DFT results

amorphous SiO2 with 4.1 OH per 100 Å² of surface, reaction O-H* + Ru(PhEt)(Et-chd) → O-Ru(PhEt)(Et-chd·H)* (Ru(PhEt)(Et-chd) = (1-ethyl-1,4-cyclohexadiene)(ethylbenzene)ruthenium), 1.45 nm² supercell by r2SCAN+rVV10 (remark: this method missed its lab check on barriers; a higher saddle may lie on the way; a lower path may exist; an approximate top, which may be no true saddle; one patch of a glass that a learned potential made; the slab has a lower form) -> energy of the transition state with respect to the separated reactants -0.80 eV